1. K3YAs2O6 in P-3m1: r2SCAN shifted to the HSE06 gap refractive index in the long-wavelength limit 1.77, ion-clamped dielectric constant 3.14, n at 589 nm 1.81, long-wavelength birefringence 0.067, 589 nm birefringence 0.075, Abbe coefficient 32
2. LaNbO₆Te in P-1, no. 2: r2SCAN shifted to the HSE06 gap refractive index in the long-wavelength limit 2.09, ion-clamped dielectric constant 4.36, n at 589 nm 2.14, long-wavelength birefringence 0.068, 589 nm birefringence 0.077, Abbe coefficient 30
3. BaCuScTe3 in P21/m: r2SCAN+rVV10 shifted to the HSE06 gap refractive index in the long-wavelength limit 2.93, ion-clamped dielectric constant 8.60, n at 589 nm 3.74, long-wavelength birefringence 0.240, 589 nm birefringence 0.988, absorption threshold for vertical transitions at α = 1 μm⁻¹ 1.51 eV
4. MnRb₂Cl₆ in Fm-3m, no. 225: r2SCAN+U+rVV10 shifted to the HSE06 gap refractive index in the long-wavelength limit 1.98, ion-clamped dielectric constant 3.93, n at 589 nm 2.20, absorption threshold for vertical transitions at α = 1 μm⁻¹ 2.45 eV, calculated E_onset − E_g 0.42 eV, absorption threshold for vertical transitions at α = 10 μm⁻¹ 2.70 eV
5. K₄PdP₂O₈ in C2/m, no. 12: r2SCAN shifted to the HSE06 gap refractive index in the long-wavelength limit 1.61, ion-clamped dielectric constant 2.60, n at 589 nm 1.63, long-wavelength birefringence 0.169, 589 nm birefringence 0.194, Abbe coefficient 38
6. BiLi₅Si₂O₈ in C2, no. 5: r2SCAN shifted to the HSE06 gap with spin–orbit coupling refractive index in the long-wavelength limit 1.83, ion-clamped dielectric constant 3.34, n at 589 nm 1.89, long-wavelength birefringence 0.051, 589 nm birefringence 0.060, Abbe coefficient 15
7. Ba(OH)Cl·4H₂O in P-1, no. 2: r2SCAN+rVV10 shifted to the HSE06 gap refractive index in the long-wavelength limit 1.55, ion-clamped dielectric constant 2.42, n at 589 nm 1.57, long-wavelength birefringence 0.013, 589 nm birefringence 0.014, Abbe coefficient 63
8. ScYO₃ in P6₃/mmc, no. 194: r2SCAN shifted to the HSE06 gap refractive index in the long-wavelength limit 1.92, ion-clamped dielectric constant 3.68, n at 589 nm 1.95, long-wavelength birefringence 0.005, 589 nm birefringence 0.004, Abbe coefficient 43
9. MgTl₂CsF₅ in Immm, no. 71: r2SCAN shifted to the HSE06 gap refractive index in the long-wavelength limit 1.75, ion-clamped dielectric constant 3.06, n at 589 nm 1.79, long-wavelength birefringence 0.053, 589 nm birefringence 0.067, Abbe coefficient 28
10. SnFe₂LaO₆ in P1, no. 1: r2SCAN+U shifted to the HSE06 gap refractive index in the long-wavelength limit 2.15, ion-clamped dielectric constant 4.63, n at 589 nm 2.24, long-wavelength birefringence 0.074, 589 nm birefringence 0.085, absorption threshold for vertical transitions at α = 1 μm⁻¹ 3.14 eV
11. PuCs₂O₂Cl₄ in C2/m, no. 12: r2SCAN+rVV10 shifted to the HSE06 gap refractive index in the long-wavelength limit 1.76, ion-clamped dielectric constant 3.09, n at 589 nm 1.80, long-wavelength birefringence 0.021, 589 nm birefringence 0.038, Abbe coefficient 19
12. Mn₃SnP₆O₂₄ in P1, no. 1: r2SCAN+U shifted to the HSE06 gap refractive index in the long-wavelength limit 2.85, ion-clamped dielectric constant 8.14, n at 589 nm 2.13, long-wavelength birefringence 0.592, 589 nm birefringence 1.044, absorption threshold for vertical transitions at α = 1 μm⁻¹ 0.79 eV
13. MoBa₃O₆ in P2₁/c, no. 14: r2SCAN shifted to the HSE06 gap refractive index in the long-wavelength limit 2.12, ion-clamped dielectric constant 4.49, n at 589 nm 2.20, long-wavelength birefringence 0.015, 589 nm birefringence 0.016, Abbe coefficient 18
14. PuBa₂KO₆ in P2₁/c, no. 14: r2SCAN shifted to the HSE06 gap refractive index in the long-wavelength limit 2.02, ion-clamped dielectric constant 4.07, n at 589 nm 2.10, long-wavelength birefringence 0.022, 589 nm birefringence 0.022, Abbe coefficient 16
15. Zn₃Ca₃Te₂O₁₂ garnet: r2SCAN shifted to the HSE06 gap refractive index in the long-wavelength limit 1.85, ion-clamped dielectric constant 3.43, n at 589 nm 1.88, Abbe coefficient 38, absorption threshold for vertical transitions at α = 1 μm⁻¹ 4.48 eV, calculated E_onset − E_g 0.24 eV
16. Eu(CH₃ON)₂(HCO₂)₃ in C2, no. 5: r2SCAN shifted to the HSE06 gap refractive index in the long-wavelength limit 1.59, ion-clamped dielectric constant 2.53, n at 589 nm 1.62, long-wavelength birefringence 0.018, 589 nm birefringence 0.022, Abbe coefficient 20